First-principles data

crystal; symmetry; case; functional; remark; slope of the formation energy with tensile biaxial strain in the (001) plane (charge 0) [meV/%]; slope of the formation energy with tensile strain under uniaxial stress along [100] (charge 0) [meV/%]
monoclinic HfO2; P21/c; Ba on Hf's site next to interstitial Cu, in its lowest form at each charge; HSE06; "the supercell may bias an open shell's anisotropy; not checked against measurements"; -501; -241